According to HSE06, As on Ge's site next to a vacancy of Ge in rutile GeO2 (P42/mnm) (remark: As_Ge–v_Ge can rearrange into a lower defect) has a metastable (1-/2-) charge transition level above the VBM of 1.40 eV and a metastable (1-/2-) charge transition level below the CBM of 2.33 eV.

According to r2SCAN, the (11-20) surface of AlPO4-31 (R-3) (ending in O over AlPO) has a specific surface energy of 0.72 J/m2.